cyclo[C(CH3)N(CH3)SiN(CH3)] adsorbed on Ir(111)
functional: rev-vdW-DF2
closest C(ads)–Ir(surf) contact: 2.15 Å
closest N(ads)–Ir(surf) contact: 2.12 Å
closest Si(ads)–Ir(surf) contact: 2.33 Å
intramolecular C–C bond length of the adsorbed species: 1.51 Å
longest carbon-nitrogen bond length in the adsorbate: 1.51 Å
N–Si bond length in the adsorbate: 1.87 Å